formula & case & method & minimum Er–Te interatomic distance in charge state +1 [Å] & Δr(Er) from the lattice site, q = +1 [Å] \\
\hline
alpha-germanium telluride & substitutional Er on the Ge site & r2SCAN+rVV10 & 3.02 & 0.37 \\